Calculated properties

Formula  Space group  Method  ΔE(VB1–VB2) [eV]
In2WO6  P212121  r2SCAN  0.00
K3NaAg2Sb2  Pm  r²SCAN+rVV10  0.22
BaZn2As2  Fddd  r²SCAN+rVV10  0.01
Sr6Se5S  C2/m  r²SCAN+rVV10  0.00
PdTl2Br3F  Amm2  r²SCAN+rVV10  0.35
potassium copper niobium selenide KCu2NbSe4  Ama2  r²SCAN+rVV10  0.00
sodium indium gallium iodide NaInGa2I4  P2/m  r²SCAN+rVV10  2.13
yttrium indium bromide YIn3Br6  P21/c  r²SCAN+rVV10  0.00
Rb2Bi2Se3O9F2  Cm  r2SCAN  0.31
strontium niobium oxide Sr3Nb2O8  R-3m  r2SCAN  0.02
sodium lead rhodium fluoride NaPbRhF6  P42nm  r2SCAN  0.00
LiTiNiAl  F-43m  r2SCAN  0.12
Sr3UO6  P21/c  r2SCAN  0.00
C16H16I2O14Zn2  C2  r²SCAN+rVV10  0.09
CsICl3  I4/mmm  r²SCAN+rVV10  0.25
Ba2B6O13H4  P21  r2SCAN  0.00
Sc2TeSe2  Immm  r²SCAN+rVV10  0.17
lithium lead uranium oxide Li2PbUO6  R3  r2SCAN  0.28
BaB2Se6  Cmce  r2SCAN  0.32
barium scandium oxide Ba3Sc4O9  R-3m  r2SCAN  0.10
C14H14BrNO5  P21  r²SCAN+rVV10  0.70
thallium terbium thulium sulfide Tl4Tb3TmS8  R-3m  r²SCAN+rVV10  0.78
C13H10Cl5NO  P-1  r²SCAN+rVV10  0.15
ScCsCl2F2  P4/mmm  r²SCAN+rVV10  0.00